First-principles data

reaction Ru(EtCp)(dmpd)* + O* → Ru(dmpd)* + cyclo[C(CH2CH3)(O)CHCHCHCH]* on Ru(10-15), dmpd: 2,4-dimethylpentadienyl by rev-vdW-DF2 (remark: the saddle is only one stage's, and another may be higher; a lower path, on which other bonds change too, may exist; the barrier may be far too high, as the path may not begin at the reactant's lowest pose; DFT didn't follow the whole path) → r(Ru···C) of the scissile bond in the transition structure 2.83 Å, C–O distance in the transition state, forming bond 1.44 Å, magnitude of the TS imaginary frequency with the slab atoms held fixed 70 cm⁻¹, net adsorbate charge at the transition state from Bader analysis -0.75 e, E_ZPE(TS) − E_ZPE(IS) -0.02 eV